Task: estimate the r²SCAN + T-matrix and Boltzmann transport result for phosphorus-site carbon (C_{P}) in InP (q = -1, n_def = 1 × 10²⁰ cm⁻³, no scattering by free carriers) (remark: this method missed its lab check on dopants that give free carriers; the defect's scattering is probably a little low).
Answer: mean phonon-defect scattering rate τ⁻¹ at a frequency of 0.5 THz 0.0052 ns⁻¹, mean phonon-defect scattering rate τ⁻¹ at a frequency of 1 THz 0.20 ns⁻¹, mean phonon-defect scattering rate τ⁻¹ at a frequency of 1.5 THz 4.1 ns⁻¹, mean phonon-defect scattering rate τ⁻¹ at a frequency of 2 THz 27 ns⁻¹ and mean phonon-defect scattering rate τ⁻¹ at a frequency of 3 THz 85 ns⁻¹

Task: estimate the HSE06 (partly with r²SCAN force constants) + T-matrix and Boltzmann transport result for a vacancy on the As sublattice of GaAs (q = +3, n_def = 1 × 10²⁰ cm⁻³, no scattering by free carriers) (remark: the same calculation in r2SCAN missed its lab check on dopants that give free carriers; the defect's scattering is probably a little low; a lower structure may have been missed; this charge state may not be the stable one).
Answer: mean phonon-defect scattering rate τ⁻¹ at a frequency of 0.5 THz 0.29 ns⁻¹, mean phonon-defect scattering rate τ⁻¹ at a frequency of 1 THz 5.7 ns⁻¹, mean phonon-defect scattering rate τ⁻¹ at a frequency of 1.5 THz 42 ns⁻¹, mean phonon-defect scattering rate τ⁻¹ at a frequency of 2 THz 130 ns⁻¹, mean phonon-defect scattering rate τ⁻¹ at a frequency of 3 THz 110 ns⁻¹ and mean phonon-defect scattering rate τ⁻¹ at a frequency of 4 THz 44 ns⁻¹

Task: estimate the HSE06 (partly with r²SCAN force constants) + T-matrix and Boltzmann transport result for carbon-site iridium (Ir_{C}) in zincblende SiC (q = +1, n_def = 1 × 10²⁰ cm⁻³, no scattering by free carriers) (remark: the same calculation in r2SCAN missed its lab check on dopants that give free carriers; the defect's scattering is probably a little low; from a small supercell, whose images affect the defect strongly).
Answer: mean phonon-defect scattering rate τ⁻¹ at a frequency of 2 THz 14 ns⁻¹, mean phonon-defect scattering rate τ⁻¹ at a frequency of 3 THz 480 ns⁻¹, mean phonon-defect scattering rate τ⁻¹ at a frequency of 4 THz 38 ns⁻¹, mean phonon-defect scattering rate τ⁻¹ at a frequency of 6 THz 37 ns⁻¹, mean phonon-defect scattering rate τ⁻¹ at a frequency of 8 THz 110 ns⁻¹ and mean phonon-defect scattering rate τ⁻¹ at a frequency of 12 THz 110 ns⁻¹

Task: estimate the r²SCAN + T-matrix and Boltzmann transport result for silicon-site tin (Sn_{Si}) in β-Si₃N₄ (charge state -2, off-site Sn (interstitial–vacancy-like), free-carrier scattering neglected, defect concentration 1×10²⁰ cm⁻³) (remark: this method missed its lab check on dopants that give free carriers; the defect's scattering is probably a little low; this method makes the pure crystal's conductivity far too high).
Answer: mean phonon-defect scattering rate τ⁻¹ at a frequency of 2 THz 4.1 ns⁻¹, mean phonon-defect scattering rate τ⁻¹ at a frequency of 3 THz 230 ns⁻¹, mean phonon-defect scattering rate τ⁻¹ at a frequency of 4 THz 78 ns⁻¹, mean phonon-defect scattering rate τ⁻¹ at a frequency of 6 THz 140 ns⁻¹, mean phonon-defect scattering rate τ⁻¹ at a frequency of 8 THz 190 ns⁻¹ and mean phonon-defect scattering rate τ⁻¹ at a frequency of 12 THz 160 ns⁻¹